Calculated properties

crystal, space group, functional, "energy above the crystal of the most stable alternative structure found, with both relaxed and evaluated by a machine-learned potential [meV atom⁻¹]"
Ti2Sn, P63/mmc, the learned potential PET-MAD, 7
Tl5Mg2Li, P4/mmm, the learned potential PET-MAD, -12
ThSe2, Pnma, the learned potential PET-MAD, 57
ULiNaO4, Pmc21, the learned potential PET-OMATPES, -26
Cd2Rh, P4/mmm, the learned potential PET-MAD, 33